According to r²SCAN+U+rVV10, Mn2GeI6 in P-31m has a magnetization of 0.00 T and an energetic preference for ferromagnetism over the lowest-lying alternative ordering of -1 meV per magnetic atom.

At the r²SCAN+rVV10 level, MnTiAs in P$\bar{6}$2m, No. 189 (remark: the magnetic order is undecided) shows a magnetization of 0.20 T, an absolute DOS spin polarization at E$_{F}$ of 7 % and an energetic preference for ferromagnetism over the lowest-lying alternative ordering of -41 meV per magnetic atom.